Simulation summary

At the r²SCAN level, YHSe (#187) (at 300 K) shows a κ_ph ∥ a of 25 W/(m K), a lattice thermal conductivity along the b axis of 25 W/(m K) and a lattice thermal conductivity along the c axis of 30 W/(m K).
According to r²SCAN, Ba₂GeO₄ (#62) (at 300 K) has a κ_ph ∥ a of 1.3 W/(m K), a lattice thermal conductivity along the b axis of 1.8 W/(m K) and a lattice thermal conductivity along the c axis of 1.8 W/(m K).